According to r²SCAN, Ag3Zn3Al2 in C2/m has a bulk elastic modulus of 92 GPa.